Compound; Space group; Theory; Remark; Result
MoAl6O12; No. 148; r2SCAN; doubtful; hole effective mass (harmonic mean over directions) 1.020 mₑ
In6Se5S; No. 8; PBE+D3; -; calculated minimum vertical band gap 0.377 eV